DFT results

gaseous GaClBr (name: bromochlorogallium) was studied in ωB97X-D3(BJ), where its zero-point vibrational energy equals 0.050 eV.